At the LAK on r2SCAN geometries level, a Ga atom (neighbours O at 1.85, 1.90, 1.91, 1.98 and 2.13 Å; nearest metal Ga at 2.91 Å; 5.05 Å from the defect) at an O vacancy holding one H (charge 0; as H on metal; the missing O was bonded to 1 In and 3 Ga; nearest metals Ga at 1.9 Å, Ga at 2.1 Å, In at 2.3 Å, Ga at 2.3 Å and In at 3.5 Å) in amorphous In-Ga oxide (In:Ga = 1:5) (remark: not checked against measurements; a learned potential made the glass; it may ionize in a larger cell; the isotropic part lacks core polarization; this form is never the stable one in HSE06) shows an isotropic hyperfine parameter for ⁶⁹Ga of 125 MHz, a smallest-magnitude ⁶⁹Ga A-tensor principal value of 121 MHz, a ⁶⁹Ga hyperfine tensor eigenvalue of second-largest magnitude of 121 MHz and a largest-magnitude ⁶⁹Ga A-tensor principal component of 134 MHz. At the r2SCAN meta-GGA level, a Ga atom (neighbours O at 1.86, 1.87 and 1.93 Å; nearest metal Zn at 3.03 Å; 1.75 Å from the defect) with the most spin in its sphere at an O vacancy (charge +1; the missing O was bonded to 2 Ga and 1 Zn; nearest metals Ga at 1.7 Å, Zn at 2.6 Å, Zn at 3.1 Å, Ga at 3.2 Å and Zn at 3.5 Å) in amorphous In-Ga-Zn oxide (In:Ga:Zn = 1:3:6) (remark: not checked against measurements; a learned potential made the glass; this method's Ga and In couplings were 30 to 70% too small in two measured radicals; the isotropic part lacks core polarization; this form is never the stable one in HSE06) shows an isotropic hyperfine parameter for ⁶⁹Ga of 3283 MHz, a smallest-magnitude ⁶⁹Ga A-tensor principal value of 3207 MHz, a ⁶⁹Ga hyperfine tensor eigenvalue of second-largest magnitude of 3207 MHz and a largest-magnitude ⁶⁹Ga A-tensor principal component of 3434 MHz. According to r2SCAN meta-GGA, a Ga atom (neighbours O at 1.87, 1.93, 1.97 and 2.01 Å; nearest metal Ga at 2.96 Å; 1.94 Å from the defect) with the most spin in its sphere at an O vacancy (charge +1; the missing O was bonded to 3 Ga; nearest metals Ga at 1.9 Å, Ga at 2.1 Å, Ga at 2.2 Å, Zn at 2.9 Å and Ga at 3.0 Å) in amorphous Ga-Zn-O with Ga:Zn = 5:1 (remark: not checked against measurements; a learned potential made the glass; it may ionize in a larger cell; this method's Ga and In couplings were 30 to 70% too small in two measured radicals; the isotropic part lacks core polarization; this form is never the stable one in HSE06) has an isotropic hyperfine parameter for ⁶⁹Ga of 1841 MHz, a smallest-magnitude ⁶⁹Ga A-tensor principal value of 1804 MHz, a ⁶⁹Ga hyperfine tensor eigenvalue of second-largest magnitude of 1805 MHz and a largest-magnitude ⁶⁹Ga A-tensor principal component of 1912 MHz. According to r2SCAN meta-GGA, a Ga atom (neighbours O at 1.84, 1.85 and 1.91 Å; nearest metal Ga at 2.96 Å; 1.61 Å from the defect) with the most spin in its sphere at an O vacancy (charge +1; the missing O was bonded to 1 Ga and 3 Zn; nearest metals Ga at 1.6 Å, Zn at 2.3 Å, Zn at 2.4 Å, Zn at 2.5 Å and Ga at 3.5 Å) in amorphous Ga-Zn oxide (Ga:Zn = 1:2) (remark: not checked against measurements; a learned potential made the glass; this method's Ga and In couplings were 30 to 70% too small in two measured radicals; the isotropic part lacks core polarization; this form is never the stable one in HSE06) has an isotropic hyperfine parameter for ⁶⁹Ga of 1825 MHz, a smallest-magnitude ⁶⁹Ga A-tensor principal value of 1754 MHz, a ⁶⁹Ga hyperfine tensor eigenvalue of second-largest magnitude of 1756 MHz and a largest-magnitude ⁶⁹Ga A-tensor principal component of 1965 MHz. According to HSE06 on r2SCAN geometries, a Ga atom (neighbours O at 1.86, 1.88, 2.01 and 2.14 Å; H at 1.59 Å; nearest metal Ga at 2.86 Å; 1.59 Å from the defect) at an O vacancy holding one H (charge 0; as H on metal; the missing O was bonded to 2 Ga and 1 Zn; nearest metals Ga at 1.9 Å, Ga at 1.9 Å, Zn at 2.0 Å, Ga at 3.6 Å and Ga at 3.6 Å) in amorphous Ga-Zn-O with Ga:Zn = 1:1 (remark: not checked against measurements; a learned potential made the glass; it may ionize in a larger cell; this method's Ga and In couplings were 30 to 70% too small in two measured radicals; the isotropic part lacks core polarization; this form is never the stable one in HSE06) has an isotropic hyperfine parameter for ⁶⁹Ga of 553 MHz, a smallest-magnitude ⁶⁹Ga A-tensor principal value of 537 MHz, a ⁶⁹Ga hyperfine tensor eigenvalue of second-largest magnitude of 538 MHz and a largest-magnitude ⁶⁹Ga A-tensor principal component of 586 MHz. According to LAK on r2SCAN geometries, a Ga atom (neighbours O at 1.81, 1.85 and 1.87 Å; H at 1.84 Å; nearest metal Zn at 2.83 Å; 1.79 Å from the defect) at an O vacancy holding one H (charge 0; as H on metal; the missing O was bonded to 2 Ga and 1 Zn; nearest metals Ga at 1.8 Å, Ga at 1.9 Å, Zn at 2.6 Å, Ga at 3.5 Å and Zn at 3.6 Å) in amorphous multicomponent oxide with In, Ga and Zn cations in a mole ratio of 1:3:2 (remark: not checked against measurements; a learned potential made the glass; the isotropic part lacks core polarization; this form is never the stable one in HSE06) has an isotropic hyperfine parameter for ⁶⁹Ga of 801 MHz, a smallest-magnitude ⁶⁹Ga A-tensor principal value of 762 MHz, a ⁶⁹Ga hyperfine tensor eigenvalue of second-largest magnitude of 764 MHz and a largest-magnitude ⁶⁹Ga A-tensor principal component of 875 MHz. According to r2SCAN meta-GGA, the metal with the most spin at an O vacancy (charge +1) in reduced-density amorphous InGaZnO$_4$ (ρ = 4.75 g cm⁻³) (remark: not checked against measurements; a learned potential made the glass; this method's Ga and In couplings were 30 to 70% too small in two measured radicals; the isotropic part lacks core polarization; such forms are almost never the stable ones) has an isotropic ⁶⁹Ga hyperfine coupling (mean over 11 sites where that is Ga) of 1501 MHz, an isotropic ⁶⁹Ga hyperfine coupling (lowest of 11 sites where that is Ga) of 932 MHz, an isotropic ⁶⁹Ga hyperfine coupling (highest of 11 sites where that is Ga) of 2964 MHz and a scatter (1σ) of the isotropic ⁶⁹Ga hyperfine coupling (over 11 sites where that is Ga) of 666 MHz. At the r2SCAN meta-GGA level, a Ga atom (neighbours O at 1.78, 1.89, 1.89 and 1.90 Å; nearest metal Zn at 2.79 Å; 4.5 Å from the defect) at an O vacancy holding one H (charge 0; as H on metal; the missing O was bonded to 5 Zn; nearest metals Zn at 2.0 Å, Zn at 2.2 Å, Zn at 2.2 Å, Zn at 2.4 Å and Zn at 2.4 Å) in amorphous Ga-Zn-O with Ga:Zn = 1:5 (remark: not checked against measurements; a learned potential made the glass; it may ionize in a larger cell; this method's Ga and In couplings were 30 to 70% too small in two measured radicals; the isotropic part lacks core polarization; this form is never the stable one in HSE06) shows an isotropic hyperfine parameter for ⁶⁹Ga of 161 MHz, a smallest-magnitude ⁶⁹Ga A-tensor principal value of 157 MHz, a ⁶⁹Ga hyperfine tensor eigenvalue of second-largest magnitude of 157 MHz and a largest-magnitude ⁶⁹Ga A-tensor principal component of 169 MHz. At the r2SCAN meta-GGA level, a Ga atom (neighbours O at 1.82, 1.86 and 1.90 Å; nearest metal Ga at 2.94 Å; 4.78 Å from the defect) with the most spin in its sphere at an O vacancy holding one H (charge 0; as H on metal; the missing O was bonded to 3 Ga; nearest metals Ga at 1.8 Å, Ga at 1.8 Å, Ga at 1.9 Å, Ga at 3.1 Å and Ga at 3.7 Å) in Ga$_2$O$_3$ (amorphous) (remark: not checked against measurements; a learned potential made the glass; this method's Ga and In couplings were 30 to 70% too small in two measured radicals; the isotropic part lacks core polarization; this form is never the stable one in HSE06) shows an isotropic hyperfine parameter for ⁶⁹Ga of 2481 MHz, a smallest-magnitude ⁶⁹Ga A-tensor principal value of 2402 MHz, a ⁶⁹Ga hyperfine tensor eigenvalue of second-largest magnitude of 2406 MHz and a largest-magnitude ⁶⁹Ga A-tensor principal component of 2633 MHz. According to LAK on r2SCAN geometries, a Ga atom (neighbours O at 1.83, 1.84, 1.86 and 1.88 Å; nearest metal Zn at 3.03 Å; 4.47 Å from the defect) at an O vacancy (charge +1; the missing O was bonded to 2 Ga and 1 Zn; nearest metals Ga at 1.6 Å, Zn at 2.0 Å, Ga at 2.5 Å, Zn at 2.9 Å and Ga at 3.1 Å) in amorphous Ga-Zn oxide (Ga:Zn = 2:1) (remark: not checked against measurements; a learned potential made the glass; the isotropic part lacks core polarization; this form is never the stable one in HSE06) has an isotropic hyperfine parameter for ⁶⁹Ga of 86.0 MHz, a smallest-magnitude ⁶⁹Ga A-tensor principal value of 83.0 MHz, a ⁶⁹Ga hyperfine tensor eigenvalue of second-largest magnitude of 83.0 MHz and a largest-magnitude ⁶⁹Ga A-tensor principal component of 93.0 MHz. According to LAK on r2SCAN geometries, a Ga atom (neighbours O at 1.80, 1.90, 1.96 and 2.24 Å; nearest metal Ga at 2.68 Å; 1.64 Å from the defect) with the most spin in its sphere at an O vacancy (charge +1; the missing O was bonded to 3 Ga; nearest metals Ga at 1.6 Å, Ga at 1.9 Å, Ga at 2.2 Å, In at 3.2 Å and Ga at 3.7 Å) in amorphous In-Ga-O with In:Ga = 1:2 (remark: not checked against measurements; a learned potential made the glass; the isotropic part lacks core polarization; this form is never the stable one in HSE06) has an isotropic hyperfine parameter for ⁶⁹Ga of 1508 MHz, a smallest-magnitude ⁶⁹Ga A-tensor principal value of 1445 MHz, a ⁶⁹Ga hyperfine tensor eigenvalue of second-largest magnitude of 1447 MHz and a largest-magnitude ⁶⁹Ga A-tensor principal component of 1631 MHz. At the HSE06 on r2SCAN geometries level, a Ga atom (neighbours O at 1.85, 1.85, 1.88 and 1.89 Å; nearest metal Ga at 2.74 Å; 5.07 Å from the defect) at an O vacancy (charge +1; the missing O was bonded to 1 In, 1 Ga and 2 Zn; nearest metals In at 1.8 Å, Zn at 2.4 Å, Zn at 2.4 Å, Ga at 2.7 Å and Zn at 3.4 Å) in amorphous multicomponent oxide with In, Ga and Zn cations in a mole ratio of 1:1:2 (remark: not checked against measurements; a learned potential made the glass; this method's Ga and In couplings were 30 to 70% too small in two measured radicals; the isotropic part lacks core polarization; this form is never the stable one in HSE06) shows an isotropic hyperfine parameter for ⁶⁹Ga of 45.5 MHz, a smallest-magnitude ⁶⁹Ga A-tensor principal value of 41.8 MHz, a ⁶⁹Ga hyperfine tensor eigenvalue of second-largest magnitude of 42.2 MHz and a largest-magnitude ⁶⁹Ga A-tensor principal component of 52.6 MHz. According to HSE06 on r2SCAN geometries, a Ga atom (neighbours O at 1.89, 1.92, 1.95, 2.00 and 2.11 Å; nearest metal Zn at 2.81 Å; 4.25 Å from the defect) at interstitial H (charge 0; as H on metal; nearest metals Zn at 1.7 Å, Zn at 1.9 Å, Zn at 2.7 Å, In at 3.0 Å and Zn at 3.1 Å) in amorphous multicomponent oxide with In, Ga and Zn cations in a mole ratio of 3:1:2 (remark: a learned potential made the glass; the structure isn't a minimum in HSE06; this method's Ga and In couplings were 30 to 70% too small in two measured radicals; the isotropic part lacks core polarization; this form is never the stable one in HSE06) has an isotropic hyperfine parameter for ⁶⁹Ga of 24.7 MHz, a smallest-magnitude ⁶⁹Ga A-tensor principal value of 21.4 MHz, a ⁶⁹Ga hyperfine tensor eigenvalue of second-largest magnitude of 22.2 MHz and a largest-magnitude ⁶⁹Ga A-tensor principal component of 30.5 MHz. At the r2SCAN meta-GGA level, a Ga atom (neighbours O at 1.83, 1.85, 1.86 and 1.86 Å; nearest metal Zn at 2.77 Å; 2.6 Å from the defect) at interstitial H (charge 0; as H on metal; nearest metals Zn at 1.7 Å, Ga at 2.1 Å, Ga at 2.6 Å, Ga at 2.7 Å and Ga at 3.1 Å) in amorphous multicomponent oxide with In, Ga and Zn cations in a mole ratio of 1:4:1 (remark: a learned potential made the glass; this method's Ga and In couplings were 30 to 70% too small in two measured radicals; the isotropic part lacks core polarization; this form is never the stable one in HSE06) shows an isotropic hyperfine parameter for ⁶⁹Ga of -22.8 MHz, a smallest-magnitude ⁶⁹Ga A-tensor principal value of -21.9 MHz, a ⁶⁹Ga hyperfine tensor eigenvalue of second-largest magnitude of -22.6 MHz and a largest-magnitude ⁶⁹Ga A-tensor principal component of -23.7 MHz. According to LAK on r2SCAN geometries, a Ga atom (neighbours O at 1.87, 1.89, 1.90 and 1.92 Å; nearest metal In at 3.06 Å; 1.97 Å from the defect) at an O vacancy (charge +1; the missing O was bonded to 1 In, 1 Ga and 1 Zn; nearest metals Zn at 1.7 Å, Ga at 2.0 Å, In at 2.2 Å, Ga at 2.8 Å and Zn at 3.5 Å) in amorphous multicomponent oxide with In, Ga and Zn cations in a mole ratio of 2:1:1 (remark: not checked against measurements; a learned potential made the glass; it may ionize in a larger cell; the isotropic part lacks core polarization; this form is never the stable one in HSE06) has an isotropic hyperfine parameter for ⁶⁹Ga of 57.0 MHz, a smallest-magnitude ⁶⁹Ga A-tensor principal value of 48.0 MHz, a ⁶⁹Ga hyperfine tensor eigenvalue of second-largest magnitude of 49.0 MHz and a largest-magnitude ⁶⁹Ga A-tensor principal component of 74.0 MHz. At the LAK on r2SCAN geometries level, a Ga atom (neighbours O at 1.81, 1.84 and 1.91 Å; nearest metal Ga at 3.04 Å; 1.77 Å from the defect) with the most spin in its sphere at an O vacancy (charge +1; the missing O was bonded to 1 In and 2 Ga; nearest metals Ga at 1.8 Å, Ga at 2.0 Å, In at 2.3 Å, Ga at 3.4 Å and Zn at 3.6 Å) in amorphous In-Ga-Zn oxide (In:Ga:Zn = 2:3:1) (remark: not checked against measurements; a learned potential made the glass; the isotropic part lacks core polarization; this form is never the stable one in HSE06) shows an isotropic hyperfine parameter for ⁶⁹Ga of 1976 MHz, a smallest-magnitude ⁶⁹Ga A-tensor principal value of 1907 MHz, a ⁶⁹Ga hyperfine tensor eigenvalue of second-largest magnitude of 1910 MHz and a largest-magnitude ⁶⁹Ga A-tensor principal component of 2112 MHz.